DFT results

Calculations on monoclinic In<sub>4</sub>Bi<sub>3</sub>LaO<sub>12</sub> (Pm) with DFT-r2SCAN yield an enthalpy of formation of -1.88 eV per atom.
With DFT (LDA), we obtain for the neutral point defect Ga<sub>i</sub> in tetragonal Ga<sub>3</sub>AgAu<sub>4</sub>Ca<sub>2</sub> (P-4m2) (simulation box of 30 atoms) a N(E) within ~0.4 eV of E<sub>F</sub> of 0.388 states/eV per atom.
Calculations on the (100) face of tetragonal Fe<sub>2</sub>NaSb<sub>2</sub> (I4/mmm) (film 5.2 angstroms in thickness) with DFT-PBEsol yield a N(E) within ~0.2 eV of E<sub>F</sub> of 0.549 states/eV per atom, a DOS spin polarization near E<sub>F</sub> of -4.60 % and a maximum site-projected spin moment of 2.452 Bohr magnetons.
With DFT-r2SCAN, we obtain for monoclinic ordered LaIn<sub>0.5</sub>Ga<sub>0.5</sub>O<sub>3</sub> (P2<sub>1</sub>/c) an enthalpy of formation of -2.92 eV per atom.
Calculations on Ti5Nb (Amm2) with DFT-HSE06 (remark: doubtful: it includes the strain energy of another functional's geometry) yield an enthalpy of formation of 0.08 eV per atom.
Calculations on the (11-20) face of trigonal GaIn<sub>2</sub>PSb<sub>2</sub> (P3m1) (film 6.5 angstroms in thickness) with DFT-HSE06 yield a computed smallest valence-to-conduction band gap at the same k-point of 1.073 eV.
Calculations on the neutral point defect Vac<sub>Cr</sub> in orthorhombic TiCr<sub>2</sub>O<sub>4</sub> (Fddd) (simulation box of 28 atoms) with HISS yield a computed max. energy gap near E<sub>F</sub> of 2.883 eV, a computed HOMO-LUMO energy gap ΔE<sub>HL</sub> of 2.883 eV, a net magnetic moment of the simulation cell (spin only) of 2 Bohr magnetons and a maximum site-projected spin moment of 3.237 Bohr magnetons.
Calculations on the (110) face of cubic ReRb<sub>2</sub>Br<sub>6</sub> (Fm-3m) (film 11.1 angstroms in thickness) with optPBE-vdW (remark: not the ground state) yield a maximum site-projected spin moment of 2.345 Bohr magnetons.
Calculations on the point defect S<sub>As</sub> (site 4 of 4) in monoclinic GaIn<sub>2</sub>PAs<sub>2</sub> (Pm) (1 out of 8) with DFT-r2SCAN (remark: doubtful) yield a substitutional energy of -0.11 eV.
With DFT-HSE06, we obtain for YMnPdSi2 (I-4m2) a computed VBM–CBM gap of 0.00 eV.
With DFT-PBEsol, we obtain for a (010)-oriented film of ordered Cd<sub>0.8</sub>Zn<sub>0.2</sub>S (parent-cubic {110} orientation, thickness of about 10 Å, with replacement of the outermost sulfur by oxygen) an average distance from each atom to its closest neighbor of 2.238 angstrom, a distance between the outermost atomic planes of 7.212 angstrom and a distance from a substituted site to the nearest host atom in the film of 2.145 angstrom.
Calculations on orthorhombic RhNb (Pmma) with SG4 (remark: doubtful: it includes the strain energy of another functional's geometry) yield an enthalpy of formation of -0.42 eV per atom.
Calculations on the point defect Al<sub>Si</sub> in tetragonal AgRh<sub>2</sub>Si (P4/mmm) (1 out of 8) with SOGGA11 yield a N(E) within ~0.4 eV of E<sub>F</sub> of 0.515 states/eV per atom.
With SevenNet-0 (machine-learned potential), we obtain for the neutral point defect Vac<sub>Ti</sub> (next to 12 Fe and 4 Ti) in trigonal AlFe<sub>8</sub>Ti<sub>3</sub> (P3m1) (36-atom supercell, elemental reference states) an E<sub>f</sub> of 2.96 eV.
Calculations on a (10-10)-oriented film of Mn<sub>2</sub>Ge (~14 Å thick) with DFT-PBEsol yield a N(E) within ~0.2 eV of E<sub>F</sub> of 1.008 states/eV per atom, a DOS spin polarization near E<sub>F</sub> of -18.27 % and a maximum site-projected spin moment of 3.420 Bohr magnetons.
With PBEsol+U, we obtain for rhombohedral PuSrO<sub>4</sub> (R-3m) (remark: doubtful) a N(E) within ~0.4 eV of E<sub>F</sub> of 0.321 states/eV per atom and a DOS spin polarization near E<sub>F</sub> of 85.94 %.